Calculated properties

We ran DFT-r2SCAN on a neutral P vacancy (site 4 of 8) in InGa6AlP8 (P1) (32-atom cell, from the pure elements) and found that its formation energy is 2.6 eV.